When Ir4In4AlB (C2/m) is calculated with r²SCAN, the unit-cell parameter a is 6.669 Å, the b is 8.274 Å, the cell length c is 6.675 Å, the crystal density is 12.51 g/cm^3, the average nearest-neighbour interatomic distance is 2.394 Å and the β (conventional cell) is 114.1 °. When Rb$_2$ThAu$_2$Se$_4$ (C2/m) is calculated with GGA-PBEsol, the formation enthalpy is -1.0 eV/atom.